Crystal  Space group  System  Theory  Remark  Result
bilayer of GaSe-type GaInTe2 (Te-In-Ga-Te from the bottom) on GaSe-type GaInTe2 (Te-Ga-In-Te from the bottom) midway between AbbA BccB and AbbA CaaC stacking  -  sites labeled bottom to top, uppercase for anions and lowercase for cations  r2SCAN+rVV10  not checked against measurements  stacking energy relative to AbbA BccB 18.56 meV per unit cell; vertical separation between the closest atomic planes of neighboring layers 3.582 angstrom
a free-standing (101) film of 8 cation layers cut from polar orthorhombic (Pca21) HfO2  -  polar axis c, with 2 H2O taken up on each face and 1 × (H⁺ taken off on the positive face and H⁺ added on the negative face) per 36 Å² cell  r2SCAN on r2SCAN+rVV10 geometries  not checked against measurements; the bare film is only metastable  total adsorption energy E<sub>ads</sub> of H<sub>2</sub>O per cell, referenced to the clean film (negative = exothermic) -8.503 eV
anatase TiO<sub>2</sub> supercell of 16 formula units with 1 Ti replaced by Pb and 2 H added interstitially  -  minimum-energy configuration among those examined, no residual stress, sp. gr. C2, anatase parent-cell axes (a ≤ b), monodomain at constant strain and 0 K  r2SCAN+rVV10 with PBEsol's Born charges and ε∞  this method missed its lab check  minimum principal static relative permittivity 27.9; principal static dielectric constant ε<sub>2</sub> (ε<sub>1</sub> ≤ ε<sub>2</sub> ≤ ε<sub>3</sub>) 42.5; largest principal static dielectric constant 45.2
HCHO* → HCO* + H* on acac-precovered Rh(111) (1.9 acac/nm²)  -  1.57 nm² cell, acac: acetylacetonate  RPBE//rev-vdW-DF2  -  energy barrier for the surface reaction from the adsorbed initial state 0.14 eV; reverse barrier referenced to the products adsorbed separately 0.46 eV
diamond cubic Si  Fd-3m  Se on Si's site next to interstitial Cl, in its lowest form at each charge  HSE06  -  (+1/0) charge transition level above the VBM at -1.5% hydrostatic volume change 1.064 eV; (+1/0) charge transition level above the VBM at +1.5% hydrostatic volume change 1.101 eV; thermodynamic transition level (+1/0) relative to the valence band maximum, uniaxial stress along [110] giving -1% strain, energetically preferred orientation 1.003 eV
ZnO  -  B incorporated on the O sublattice (B<sub>O</sub>), q = +3, off-site relaxation to a geometry resembling B_i + neighboring vacancy  HSE06  from a small supercell, whose images affect the defect strongly; the force constants are rough  smallest eigenvalue of the on-site force-constant matrix of B 14.0 eV/Å²; B self-force constant in the principal direction of intermediate stiffness 37.9 eV/Å²; largest eigenvalue of the on-site force-constant matrix of B 49.1 eV/Å²
an extra Zn atom in amorphous W4N  -  relaxed from the largest voids, mean over sites  r2SCAN  a learned potential made the glass  atoms-in-molecules (AIM) charge on Zn at the saddle of the easiest diffusion jump 0.04 e; Zn Bader volume in the transition state for the lowest-barrier migration hop 12.1 Å^3; local magnetic moment of Zn at the transition state of the lowest-barrier jump 0 μB; distance from Zn to its nearest atom at the easiest hop's saddle 2.07 angstrom
monoclinic ZrO2  P21/c  Ga on Zr's site, charge +1, spin 1, about C1 symmetry, nucleus: Zr with 7 O at 2.06 to 2.27 Å, 3.72 Å from the atom with the most spin  HSE06  a lower, rearranged state exists; the isotropic part lacks core polarization  b(⁹¹Zr) (axial hf coupling, A∥ = a + 2b) -0.30 MHz